crystal & symmetry & case & expt. & functional & remark & surface energy [J/m^2] \\
\hline
ReSTe & F-43m & (001) surface, 5.0 Å film & - & SevenNet-l3i5+D3(BJ) (machine-learned potential) & - & 0.8 \\
W & Im-3m & (111) surface, 10.1 Å film & W (Im-3m): mean surface energy 2.9 J/m² (crystal-vapor) & PET-MAD-S 1.6 (machine-learned potential) & - & 4.0 \\
Mg10CdPb & P-62m & (10-10) surface, 4.8 Å film & - & DFT-LDA & doubtful: it includes the strain energy of another functional's geometry & 0.9 \\
CoRh & P-6m2 & (11-20) slab, 7.9 Å slab & - & PET-OMat-S (machine-learned potential) & - & 2.4 \\